Computed values

We ran r2SCAN+rVV10 on the etch step CH3Cl(g) → CH3 (on 1 O) + Cl (on 1 Ge) (CH3Cl breaking its C-Cl bond) on bare rutile GeO2(110) (1.07 nm² cell) (remark: sensitive to the slab's thickness) and found that its ZPE correction to the activation energy from the adsorbed state is -0.06 eV, its zero-point vibrational energy (ZPVE) contribution to the transition state energy relative to isolated reactants is -0.02 eV, its zero-point contribution to the adsorption energy of the reactant is 0.04 eV and its zero-point term in the energy of reaction, referenced to the separated reactants is 0.08 eV.
We ran PBEsol at r2SCAN's lattice on a Ge–Si defect pair (Ge_Zr–Si_Zr) in monoclinic zirconia (charge state 0, C1 symmetry) and found that its average distance between the defect Si atom and 4 neighboring O atoms is 1.681 Å.
We ran transition-state theory on RPBE with r2SCAN+rVV10's prefactor on a single Ru adatom on Au(111) with both in-plane lattice constants reduced by 3% (remark: not checked against measurements; only a scale, as the barrier is under 3 kT) and found that its single-path hopping rate in the most favorable direction at 250 °C is 1.8e+11 s⁻¹ and its single-path hopping rate in the most favorable direction at 400 °C is 3.3e+11 s⁻¹.
When titanium aluminide (space group P4/mmm, #123) (L1₀ structure, shear on the (110) plane in the [1-10] direction, all other stress components relaxed) is calculated with r2SCAN (remark: run without spin, though a magnetic state lies lower at the highest stress), the Ti-Al bond length (most elongated bond of this type) under a shear strain of 0% is 2.842 Å, the Ti-Al bond length (most elongated bond of this type) under a shear strain of 1.4% is 2.852 Å, the Ti-Al bond length (most elongated bond of this type) under a shear strain of 3.5% is 2.868 Å, the Ti-Al bond length (most elongated bond of this type) under a shear strain of 7% is 2.898 Å, the Ti-Al bond length (most elongated bond of this type) under a shear strain of 10.5% is 2.929 Å and the Ti-Al bond length (most elongated bond of this type) under a shear strain of 14% is 2.963 Å.
When a shorted capacitor of tetragonal (P4mm) BaTiO3 (001) between Cr(001) electrodes (16 cation planes thick, ending in TiO2 below and BaO above, bcc Cr strained to fit the film, abrupt single-domain model, polarized away from the top interface, planes counted from the interface that the polarization points away from) is calculated with r2SCAN+rVV10 (remark: not checked against measurements), the g(E_F) for cation layer 13 is 0.0026 per eV per cation, the g(E_F) for cation layer 14 is 0.19 per eV per cation, the g(E_F) for cation layer 15 is 0.011 per eV per cation and the g(E_F) for cation layer 16 is 0.40 per eV per cation.
When a Hf atom (bonded to 6 O at 2.00 to 2.43 Å and 1 Cl at 2.44 Å; bonded to the added Cl; 2.6 Å into the amorphous HfO2 from the interface) at an O dangling bond (backed by two Hf) with Cl in place of the O (charge 0; 1.0 Å into the amorphous HfO2 from the interface) in a stack of 1L WS2 covered by amorphous HfO2 is calculated with HSE06 ΔSCF on HSE06+D3(BJ) geometries (remark: atoms' shifts narrowly missed their lab check; one small model of the interface; the frozen core made Hf's shifts 21% too large in test molecules), the defect-induced shift in the Hf 4f binding energy of the same atom is -0.12 eV.
We ran r2SCAN on Be interstitial migration in niobium nitride (space group P-6m2, #187) (remark: not checked against measurements) and found that its migration energy in the (001) plane is 5.10 eV, its E_m (3D), upper bound is 5.44 eV and its formation energy of the highest transition state for Be migration, referenced to bulk Be is 7.25 eV.
When an O atom (bonded to 3 In; 1.80 Å from the defect) at an O vacancy holding two H (charge +2; as one H on metal and a hydroxyl; the missing O was bonded to 2 In and 2 Ga; nearest metals Ga at 1.9 Å, In at 2.2 Å, In at 2.3 Å, Ga at 3.3 Å and Ga at 3.5 Å) in amorphous In-Ga mixed oxide with a molar In-to-Ga ratio of 2:1 is calculated with LAK on r2SCAN geometries (remark: such values missed their lab check; a learned potential made the glass), the oxygen-17 quadrupolar coupling C_Q is 3.81 MHz.
When an O atom (bonded to 3 Ga at 1.84 to 2.22 Å) in amorphous Ga-Zn mixed oxide with a molar Ga-to-Zn ratio of 2:1 (melt-quench model no. 3, without defects) is calculated with HSE06 on r2SCAN geometries (remark: such values missed their lab check; a learned potential made the glass), the oxygen-17 quadrupolar coupling C_Q is 5.90 MHz.
We ran PBEsol + Kubo-Greenwood on Al lattice sites left vacant at random in Zr4Al3 (space group P6/mmm, #191) (mean over directions with stationary atoms, defect-to-lattice-site ratio 6.2:100, or 14% of the aluminum positions) and found that its ρ_0 is 61.7 μΩ-cm and its residual resistivity per unit defect concentration is 10 μΩ cm per % of sites.
We ran HSE06 on r2SCAN geometries on an O atom (bonded to 3 Ga; 2.89 Å from the defect) at interstitial H (charge -1; as H on metal; nearest metals Ga at 1.6 Å, Ga at 2.1 Å, Ga at 2.5 Å, Ga at 3.0 Å and Ga at 3.7 Å) in amorphous Ga-Zn mixed oxide with a molar Ga-to-Zn ratio of 5:1 (remark: such values missed their lab check; a learned potential made the glass; usually not the lowest form at this charge; includes a lasting rearrangement of the glass) and found that its oxygen-17 quadrupolar coupling C_Q is 4.33 MHz.
When the gas-phase reaction CF2C(OH)CHC(CF3)OH → CF2CCHC(CF3)O + H2O is calculated with ωB97M(2)//PBE0-D3(BJ) (remark: not checked against measurements), the reaction enthalpy at 298 K is 115.7 kJ mol⁻¹.
When Br on O's site in ferroelectric LiTaO3 (space group R3c) is calculated with G0W0 from r2SCAN + r2SCAN relaxation energies (remark: an unsure finite-size correction; the host's gap is unsure; not converged with the cell's size; not checked against measurements), the (3+/5+) charge transition level above the VBM is 1.09 eV.
We ran HSE06-D3(BJ)//r2SCAN+rVV10 on the reaction O-Sn(tBu)(NMe2)2* + H2O → O-Sn(tBu)(NMe2)(OH)* + HNMe2 (co-reactant's ligand exchange; following O-H* + Sn(tBu)(NMe2)3 → O-Sn(tBu)(NMe2)2* + HNMe2; the grafted Sn is bonded to one O of the surface) on hydroxylated cubic bixbyite In2O3(111) with 3.4 bridging OH groups per nm² (1.78 nm² surface cell) (remark: not checked against measurements) and found that its adsorption energy prior to reaction, negative for binding is -0.75 eV, its E(separated products) − E(separated reactants) is 0.19 eV, its energy of reaction from isolated reactants to isolated products, at the best site identified is -0.16 eV, its reaction energy to the adsorbed product state, referenced to the separated reactants, before desorption is -0.08 eV and its desorption energy of the gas-phase product is 0.28 eV.
When the recoil ejection of O from the surface of Ru(0001), with a quarter layer of O in hcp hollows (2×2) (25° off-normal (outward) kick at a random open azimuth to the topmost O with 3 O-Ru bonds to the surface, 7.612 eV, one trajectory, 1.01 nm² cell, 0 K) is calculated with r2SCAN molecular dynamics, the change in potential energy ΔU at t = 6.8 fs is 1.59 eV, the change in potential energy ΔU at t = 13.69 fs is 3.58 eV, the change in potential energy ΔU at t = 25.16 fs is 4.86 eV, the change in potential energy ΔU at t = 38.81 fs is 5.45 eV and the change in potential energy ΔU at t = 59.79 fs is 5.77 eV.
When a bilayer of α-In2Se3-type In2Te3 (fourfold side down) on α-In2Se3-type In2Te3 (fourfold side up) in AcBbA BaAcB stacking (stacking sequence read from the bottom up, capital letters denote anions) is calculated with HSE06 on r2SCAN+rVV10 geometries (remark: not checked against measurements), the theoretical E_g is 1.06 eV.
We ran r2SCAN on a sheet of NbOI2-type NbOFCl, F side up and Cl side down (nonpolar reference, at the polar phase's lattice) (remark: not checked against measurements) and found that its E − E_polar is 21.98 meV per 8-atom cell.
When the surface reaction HCOOH* → HCOO* + H* over Ir(111) at a Me-amd coverage of 2.5 per nm² (1.61 nm² cell, Me-amd: N,N'-dimethylacetamidinate) is calculated with optB88-vdW//rev-vdW-DF2 (remark: not checked against measurements), the reaction energy for separately adsorbed reactants and products is -0.46 eV.
When the removal of one surface atom as TiBr4(g) on C54-type TiSi2(001), clean and reconstructed, after Br adsorption at 7.7 nm⁻² (1.57 nm² surface cell) is calculated with rev-vdW-DF2//r2SCAN+rVV10 (remark: not checked against measurements; a rebuilt layer, which a real surface needn't reach; an upper bound), the energy cost of removal at the easiest site found, with any ligands abstracted from the surface is 1.48 eV.
When the removal of one surface atom as CBr4(g) on H-passivated 4H-SiC(0001), one H per surface Si, after H→Br exchange of 6.1 atoms per nm² (0.98 nm² surface cell) is calculated with RPBE//r2SCAN+rVV10 (remark: not checked against measurements; an upper bound; on the hexagonally stacked one of this polytype's two terraces), the energy cost of removal at the easiest site found, with any ligands abstracted from the surface is 11.35 eV.
We ran r2SCAN on an O atom (bonded to 1 In, 1 Ga and 1 Zn at 1.80 to 2.39 Å) in amorphous 1:4:1 indium-gallium-zinc oxide (melt-quench model no. 8, without defects) (remark: such values missed their lab check; a learned potential made the glass; the sign means little, as η is near 1) and found that its oxygen-17 quadrupolar coupling C_Q is 5.19 MHz and its EFG tensor asymmetry is 0.94.
We ran RPBE on V_O defect in the interface region of a-ZrO2 on a-Al2O3 (5.4 Å into the amorphous ZrO2 from interface 1, total charge 0, reaction: the O vacancy + H2 → 2 H on its cations) (remark: one path at one site in one model; the start was held apart, and is no minimum; the H2 is bound to the site; not checked against measurements) and found that its total-energy change from initial to final state is -1.43 eV.
When a C atom (bonded to 2 H and O, and to Ti of the surface) of intact adsorbed HCHO on clean TiN(100) (adsorbate coverage of 0.86 per nm²) is calculated with r2SCAN+rVV10, the d(C–H) is 1.10 Å, the d(C–O) is 1.43 Å, the distance from adsorbate C to the bonded surface Ti atom is 2.24 Å and the z − z(top heavy atom of the adsorbate-free surface) is 2.1 Å.
When a vacant O site near the interface of orthorhombic-phase Hf0.5Zr0.5O2(100) on amorphous Al2O3 (site in the amorphous Al2O3 film, 2.9 Å off interface 2, CN = 3 (Al)) is calculated with TASK (remark: one site in one model; a lower structure may be missing; the same calculation in HSE06 missed its lab check), the (+2/0) charge transition level above the VBM of orthorhombic Hf0.5Zr0.5O2 is 4.81 eV.